| compound | space group | theory | result |
|---|---|---|---|
| MgRhPdGe | F-43m | r²SCAN | per-atom electron population of the occupied Ge(4p) states 3.1; DOS-weighted average of E − E_F over occupied Ge 4p states -4.48 eV |
| YNi3Si2 | C2/m | r²SCAN | E_f -0.8 eV per atom |
| C13H14O7 | C2/c | r²SCAN + SOC | SOC-induced valence-band spin splitting 0.00 meV; linear-in-k valence-band spin-splitting parameter 0.00 eV Å; spin-orbit-induced spin splitting in the conduction band 0.00 meV; k-linear conduction-band spin-splitting coefficient 0.00 eV Å |
| Ru2TiSi | P4/mmm | r²SCAN | Ru 4d PDOS at E_F (states/eV/Ru atom) 0.022; Ti 3d PDOS at E_F (states/eV/Ti atom) 0.083; Si 3p PDOS at E_F (states/eV/Si atom) 0.002 |
| Hf2ON2 | C2 | r²SCAN shifted to the HSE06 gap | n_∞ 2.52; optical dielectric constant 6.35; n at 589 nm 2.63; static electronic birefringence 0.118; optical anisotropy Δn (589 nm) 0.137; V-number 18 |
| TiTeS | P21/m | r²SCAN+rVV10 | mean Bader atomic volume of titanium 9.8 Å3; mean Bader atomic volume of tellurium 36.2 Å3; mean Bader atomic volume of sulfur 27.1 Å3 |
| TlMo3Se3 | P63/m | r²SCAN+rVV10 | E_f -0.6 eV per atom |
| Na2FeTeO6 | R3 | r²SCAN+U | CBM effective mass 3.50 m₀ |
| Ti2MnCo | Fm-3m | r²SCAN | optical reflectivity R at 450 nm 61 %; optical reflectivity R at 550 nm 56 %; optical reflectivity R at 633 nm 56 %; optical reflectivity R at 650 nm 56 % |
| KHg2AlS4 | I222 | r²SCAN+rVV10 shifted to the HSE06 gap | calculated offset of the absorption onset above the band gap 0.63 eV; photon energy at which the direct absorption coefficient reaches 10 μm⁻¹ 3.71 eV; coefficient of direct absorption for 589 nm light 0.00 per μm; limiting efficiency of a 0.5-micrometre-thick solar cell based on the direct absorption spectrum 3.6 % |
| Ba2Cu2FeF11 | P32 | r²SCAN+U | calculated band gap 3.4 eV |
| Y2AgIn | Fm-3m | r²SCAN | real dielectric function ε_1(633 nm) -0.45; ε_2 at 633 nm 15 |